First-principles data

LDA run on La₂GeCN₄F₂ (C2/m) (remark: doubtful: it includes the strain energy of another functional's geometry) finished: energy of mixing from LaCN2F and LaGeN2F in the Cmcm structure = 34.57 meV/atom